Calculated properties

We ran r2SCAN+rVV10 on imidazole adsorbed on dried amorphous SiO2, with strained, exposed Si and 1.4 free OH per nm² (coverage 0.69 per nm², intact) (remark: this method missed its lab check; one small patch, and a learned potential made the glass; the surface is metastable, as it has a lower form) and found that its binding energy to the surface (negative if bound) is -1.96 eV. When NMe3 adsorbed on amorphous HfO2 with 6.7 OH per nm² (coverage 0.84 per nm², intact) is calculated with RPBE-D3//r2SCAN+rVV10 (remark: not checked against measurements; one small patch, and a learned potential made the glass), the binding energy to the surface (negative if bound) is -1.05 eV. We ran RPBE-D3//r2SCAN+rVV10 on atomic F adsorbed on fluorinated α-Al2O3(1-102), with 8.2 terminal F and 8.2 bridging F per nm² (coverage of 0.82 nm⁻²) (remark: not checked against measurements; the gap nearly closes, so it's sensitive to the cell and method; the clean slab may have lower forms; the surface is metastable, as it has a lower form; a bond of the surface opens) and found that its binding energy to the surface (negative if bound) is -2.60 eV and its adsorption energy using one-half the total energy of free F2 as the zero is -1.62 eV. We ran RPBE//rev-vdW-DF2 on MoO2Br2 on Mo(110) with 5.3 preadsorbed Br atoms per nm² (in-plane cell area 1.12 nm²) (remark: the same calculation in rev-vdW-DF2 missed its lab check on clean surfaces; the layer rearranges into a higher form than its reference, and a lower one may exist) and found that its ΔE_ads (negative for stable adsorption) is -0.88 eV.